## HfTi2Se, (110) surface slab, about 10 Å thick (on the ordered crystal's own axes), with Mn for the outermost Ti
DFT (r2SCAN) results
remark: doubtful
work function φ: 3.9 eV

## TaWMo2Co12 (space group P-6m2)
MS1 results
average DOS within approximately ±0.4 eV of the Fermi level: 0.577 states/eV per atom
spin polarisation of the electronic states near the Fermi level: 11.33 %
maximum atom-resolved spin moment: 0.863 μB

## Cd3Hg3S4Se2 (space group P3m1), neutral V(Se) (next to 4 Hg), 36-atom cell
DFT-PBEsol results
remark: doubtful
computed largest eigenvalue gap in the neighborhood of the Fermi level: 0.464 eV

## MgMn2Cl6 (space group C2/m)
r²SCAN+rVV10 results
remark: not the ground state
maximum atom-resolved spin moment: 4.566 μB